First-principles data

BaH$_2$TeO$_2$F$_4$ [Pmn2$_1$] | r²SCAN | rms displacement at 298 K (Te, a): 0.103 Å | rms displacement at 298 K (Te, b): 0.111 Å | rms displacement at 298 K (Te, c): 0.106 Å | rms displacement at 298 K (O, a): 0.110 Å | rms displacement at 298 K (O, b): 0.132 Å | rms displacement at 298 K (O, c): 0.130 Å
KCdZn$_2$(BO$_3$)$_2$F [P$\bar{3}$1c] | r²SCAN | rms displacement at 298 K (B, c): 0.100 Å | rms displacement at 298 K (B, perpendicular to c): 0.076 Å | rms displacement at 298 K (O, c): 0.138 Å | rms displacement at 298 K (O, perpendicular to c): 0.082 Å | rms displacement at 298 K (F, c): 0.093 Å | rms displacement at 298 K (F, perpendicular to c): 0.185 Å
Gd$_{11}$Y$_5$O$_{24}$ [C2] | r²SCAN | rms displacement at 298 K (O, a): 0.077 Å | rms displacement at 298 K (O, b): 0.077 Å | rms displacement at 298 K (O, c): 0.077 Å
CaMg$_2$CrN$_4$ [Pmn2$_1$] | r²SCAN | rms displacement at 298 K (Cr, a): 0.060 Å | rms displacement at 298 K (Cr, b): 0.064 Å | rms displacement at 298 K (Cr, c): 0.065 Å | rms displacement at 298 K (N, a): 0.082 Å | rms displacement at 298 K (N, b): 0.086 Å | rms displacement at 298 K (N, c): 0.090 Å